First-principles data

V$_3$OF$_5$ in #12 by r²SCAN+U -> K$_0$ 127 GPa
Sn$_3$La$_8$Sb$_3$ in #5 by r²SCAN+rVV10 -> K$_0$ 53 GPa